Computed values

Task: estimate the HISS result for a neutral vacancy on the Mg sublattice (site 4 of 5) in CaMg₁₄Hf (P4/mmm) (cell size N_atoms = 32).
Answer: density of states within about 0.4 eV of the Fermi level 0.472 states/eV per atom

Q: What does PBEsol give for neutral H in an interstitial position in Zr₂O (P3̄1m) (cell size N_atoms = 27)?
A: The density of states within about 0.4 eV of the Fermi level is 0.439 states/eV per atom.

Q: What does mBEEF give for BaSrTaNbO₆ (F4̄3m)?
A: The density of states within about 0.4 eV of the Fermi level is 0.264 states/eV per atom.

Q: What does r2SCAN give for Hf₃ZrNi₄Ge₄ (Pm)?
A: The density of states within about 0.4 eV of the Fermi level is 0.370 states/eV per atom and the energy of mixing from HfNiGe and ZrNiGe in the Pnma structure is 0.489 meV/atom.